crystal; symmetry; system; method; computed direct gap Eg,dir [eV]; elastic strain energy [meV/atom]; avg. in-plane stress (+ = tension) [GPa]
tetragonal AgHg2BSe4; I-4, no. 82; biaxially strained by +0.8% in the (001) plane; hybrid DFT (HSE06); 0.624; 0.624; 0.517